Calculated properties

The (001) surface of LiO2 (space group Pa-3) (12.0 Å film) was studied in DFT-PBEsol, where its work function equals 5.07 eV.

Within hybrid DFT (HSE06), the (010) facet of intermetallic Au₄Cu₅Zn (space group C2/m, no. 12) (7.7 Å film) is found to have a work function of 4.56 eV.

The (010) facet of manganese aluminum silicide (Mn₂Al₃Si₂) (space group Cm, no. 8) (7.5 Å film) was studied in vdW-DF-cx, where its work function equals 4.15 eV.

The (100) facet of Ru₂SrSiP (space group I4mm, no. 107) (8.2 Å film) was studied in DFT (r2SCAN), where its work function equals 3.88 eV.

The (112̄0) facet of intermetallic PtAgBi₂ (space group P3̄m1, no. 164) (8.9 Å film) was studied in DFT (r2SCAN), where its work function equals 4.36 eV.

Within EV93, the (110) facet of intermetallic Ba₄MgIn (space group P4/mmm, no. 123) (12.0 Å film) is found to have a work function of 2.23 eV.

A slab model of the (001) surface of magnesium copper phosphide (MgCu₄P₂) (about 9 Å thick (on the ordered crystal's own axes), with Hg for the outermost Mg) was studied in vdW-DF2, where its work function equals 5.04 eV.

Within N12, a (11-20) film of SrAl (about 9 Å thick) is found to have a work function of 2.93 eV.

Within HISS, the (110) facet of intermetallic La₃Pd₂Au₃ (space group Cmcm, no. 63) (7.7 Å film) is found to have a work function of 3.17 eV.

The (100) facet of B19 RhMo (11.0 Å film) was studied in hybrid DFT (HSE06), where its work function equals 4.59 eV.

Within r2SCAN+rVV10, the (110) surface of TiTaFeCo (space group F-43m) (8.4 Å film) (remark: doubtful) is found to have a work function of 4.45 eV.

The (110) facet of B2 TlSm (11.0 Å film) was studied in DFT-PBEsol, where its work function equals 3.06 eV.

Within hybrid DFT (HSE06), the (101̄1) facet of intermetallic Ti₆Ni₇ (space group R3̄m, no. 166) (12.1 Å film) is found to have a work function of 3.91 eV.

The (11-20) surface of Zr2Pd3NiAl2 (space group P3m1) (10.5 Å film) was studied in SOGGA, where its work function equals 4.31 eV.

Within hybrid DFT (HSE06), the (101̄1) facet of 2H-Ag (4.4 Å film) is found to have a work function of 4.41 eV. In experiments on Ag (phase not stated), the work function is 4.3 eV (in vacuum).

Within r2SCAN+rVV10, a sheet of V2MoTe6 (space group C2/m) (2 layers) is found to have a work function of 4.80 eV.

The (100) facet of intermetallic Sc₂ZrGa₂ (space group P4/mbm, no. 127) (11.4 Å film) was studied in DFT (LDA), where its work function equals 3.75 eV.

Within optB86b-vdW, the (110) facet of intermetallic V₂MoMn (space group Fm3̄m, no. 225) (10.4 Å film) is found to have a work function of 4.77 eV.

Within DFT (r2SCAN), a slab model of the (110) surface of intermetallic Mg₂Rh (about 11 Å thick, with In for the outermost Mg) is found to have a work function of 4.45 eV.

A 2D form of TiHf₂Se₂Te₄ (space group C2/m, no. 12) (1 layer) was studied in DFT (r2SCAN), where its work function equals 5.01 eV.

The (100) facet of intermetallic RuRhNi₂ (space group I4̄m2, no. 119) (5.4 Å film) was studied in HSE12s, where its work function equals 4.91 eV.

Within hybrid DFT (HSE06), the (100) surface of SrMgHfPt2 (space group I-4m2) (4.3 Å film) is found to have a work function of 3.01 eV.

Within SOGGA, the (101̄1) facet of intermetallic V₄Cr₂Mn₃ (space group P3̄m1, no. 164) (12.6 Å film) is found to have a work function of 3.87 eV.

Within DFT-PBEsol, the (110) facet of ordered Ta₀.₆₂₅Nb₀.₃₇₅ (space group P4/mmm, no. 123) (9.3 Å film) is found to have a work function of 4.72 eV.